Simulation summary

ScAu2Zn2Ga in P-3m1 by r²SCAN (remark: metallic, and in good metals electrons carry most of the heat) => bulk over shear modulus 7.66, longitudinal sound speed 3.42 km/s, transverse sound speed 1.14 km/s, mean sound speed 1.30 km/s, Debye temperature 150 K, minimum lattice thermal conductivity 0.48 W/(m K)
Ba5Zn4Ga in P4/mmm by r²SCAN (remark: metallic, and in good metals electrons carry most of the heat) => bulk over shear modulus 1.44, longitudinal sound speed 3.04 km/s, transverse sound speed 1.82 km/s, mean sound speed 2.02 km/s, Debye temperature 186 K, minimum lattice thermal conductivity 0.36 W/(m K)
Ba5Zn2In in I4/mcm by r²SCAN (remark: metallic, and in good metals electrons carry most of the heat) => bulk over shear modulus 2.23, longitudinal sound speed 2.51 km/s, transverse sound speed 1.33 km/s, mean sound speed 1.48 km/s, Debye temperature 126 K, minimum lattice thermal conductivity 0.24 W/(m K)
TiCoGe in P-62m by r²SCAN (remark: metallic, and in good metals electrons carry most of the heat) => bulk over shear modulus 2.01, longitudinal sound speed 6.20 km/s, transverse sound speed 3.39 km/s, mean sound speed 3.78 km/s, Debye temperature 473 K, minimum lattice thermal conductivity 1.3 W/(m K)
FeGeO in Amm2 by r²SCAN (remark: metallic, and in good metals electrons carry most of the heat) => bulk over shear modulus 2.53, longitudinal sound speed 4.83 km/s, transverse sound speed 2.45 km/s, mean sound speed 2.75 km/s, Debye temperature 347 K, minimum lattice thermal conductivity 0.97 W/(m K)
La8PdGa2 in C2/m by r²SCAN (remark: metallic, and in good metals electrons carry most of the heat) => bulk over shear modulus 2.64, longitudinal sound speed 2.97 km/s, transverse sound speed 1.49 km/s, mean sound speed 1.67 km/s, Debye temperature 159 K, minimum lattice thermal conductivity 0.34 W/(m K)
vanadyl difluoride (VOF2) in P1 by r2SCAN+U => bulk over shear modulus 0.66, longitudinal sound speed 5.11 km/s, transverse sound speed 3.62 km/s, mean sound speed 3.93 km/s, Debye temperature 504 K, minimum lattice thermal conductivity 1.3 W/(m K)
Nb2Co2Au in P4/mbm by r²SCAN (remark: metallic, and in good metals electrons carry most of the heat) => bulk over shear modulus 2.08, longitudinal sound speed 5.30 km/s, transverse sound speed 2.87 km/s, mean sound speed 3.20 km/s, Debye temperature 389 K, minimum lattice thermal conductivity 1.0 W/(m K)
Y5Ru2Bi in I4/mcm by r²SCAN (remark: metallic, and in good metals electrons carry most of the heat) => bulk over shear modulus 2.59, longitudinal sound speed 3.62 km/s, transverse sound speed 1.83 km/s, mean sound speed 2.05 km/s, Debye temperature 207 K, minimum lattice thermal conductivity 0.46 W/(m K)
AgHg2GaS4 in I-42m by r²SCAN => bulk over shear modulus 3.72, longitudinal sound speed 3.71 km/s, transverse sound speed 1.65 km/s, mean sound speed 1.86 km/s, Debye temperature 193 K, minimum lattice thermal conductivity 0.47 W/(m K)
LaRuAl5 in P4/mmm by r²SCAN (remark: metallic, and in good metals electrons carry most of the heat) => bulk over shear modulus 1.36, longitudinal sound speed 6.25 km/s, transverse sound speed 3.81 km/s, mean sound speed 4.21 km/s, Debye temperature 465 K, minimum lattice thermal conductivity 1.1 W/(m K)
Ba2Mg16In in R3m by r²SCAN (remark: metallic, and in good metals electrons carry most of the heat) => bulk over shear modulus 1.32, longitudinal sound speed 5.09 km/s, transverse sound speed 3.13 km/s, mean sound speed 3.45 km/s, Debye temperature 345 K, minimum lattice thermal conductivity 0.71 W/(m K)
Ba2MgAs2 in Ibam by r2SCAN+rVV10 => bulk over shear modulus 2.18, longitudinal sound speed 3.77 km/s, transverse sound speed 2.01 km/s, mean sound speed 2.24 km/s, Debye temperature 211 K, minimum lattice thermal conductivity 0.43 W/(m K)
TlScMo2O8 in P-3m1 by r²SCAN => bulk over shear modulus 2.01, longitudinal sound speed 3.83 km/s, transverse sound speed 2.10 km/s, mean sound speed 2.34 km/s, Debye temperature 265 K, minimum lattice thermal conductivity 0.65 W/(m K)
Pd2CuAg in R-3m by r²SCAN (remark: metallic, and in good metals electrons carry most of the heat) => bulk over shear modulus 2.93, longitudinal sound speed 4.56 km/s, transverse sound speed 2.21 km/s, mean sound speed 2.48 km/s, Debye temperature 302 K, minimum lattice thermal conductivity 0.83 W/(m K)
LaCuAl4Ge2 in R-3m by r²SCAN (remark: metallic, and in good metals electrons carry most of the heat) => bulk over shear modulus 1.47, longitudinal sound speed 5.87 km/s, transverse sound speed 3.50 km/s, mean sound speed 3.88 km/s, Debye temperature 427 K, minimum lattice thermal conductivity 0.98 W/(m K)
NbFeB2 in Pnma by r²SCAN (remark: metallic, and in good metals electrons carry most of the heat) => bulk over shear modulus 1.37, longitudinal sound speed 8.36 km/s, transverse sound speed 5.09 km/s, mean sound speed 5.62 km/s, Debye temperature 782 K, minimum lattice thermal conductivity 2.3 W/(m K)
Rh4PtAl5 in P4/mmm by r²SCAN (remark: metallic, and in good metals electrons carry most of the heat) => bulk over shear modulus 3.44, longitudinal sound speed 5.69 km/s, transverse sound speed 2.60 km/s, mean sound speed 2.93 km/s, Debye temperature 367 K, minimum lattice thermal conductivity 1.1 W/(m K)
K2[B(OH)3](C2O4) in Pnma by r2SCAN+rVV10 => bulk over shear modulus 3.67, longitudinal sound speed 4.60 km/s, transverse sound speed 2.06 km/s, mean sound speed 2.32 km/s, Debye temperature 304 K, minimum lattice thermal conductivity 0.94 W/(m K)
C11H24BrNO2 in P-1 by r2SCAN+rVV10 => bulk over shear modulus 2.38, longitudinal sound speed 3.59 km/s, transverse sound speed 1.86 km/s, mean sound speed 2.08 km/s, Debye temperature 304 K, minimum lattice thermal conductivity 0.98 W/(m K)
Y4GaN3 in P63/mmc by r²SCAN (remark: metallic, and in good metals electrons carry most of the heat) => bulk over shear modulus 1.47, longitudinal sound speed 6.45 km/s, transverse sound speed 3.85 km/s, mean sound speed 4.27 km/s, Debye temperature 492 K, minimum lattice thermal conductivity 1.2 W/(m K)
Y5IrIn4 in P4/mmm by r²SCAN (remark: metallic, and in good metals electrons carry most of the heat) => bulk over shear modulus 2.42, longitudinal sound speed 3.87 km/s, transverse sound speed 2.00 km/s, mean sound speed 2.24 km/s, Debye temperature 227 K, minimum lattice thermal conductivity 0.51 W/(m K)
Tl3ZrF7 in R3m by r²SCAN => bulk over shear modulus 3.28, longitudinal sound speed 2.58 km/s, transverse sound speed 1.20 km/s, mean sound speed 1.35 km/s, Debye temperature 151 K, minimum lattice thermal conductivity 0.39 W/(m K)
La2YAlN in P4/mmm by r2SCAN+rVV10 (remark: metallic, and in good metals electrons carry most of the heat) => bulk over shear modulus 1.52, longitudinal sound speed 5.15 km/s, transverse sound speed 3.05 km/s, mean sound speed 3.38 km/s, Debye temperature 345 K, minimum lattice thermal conductivity 0.74 W/(m K)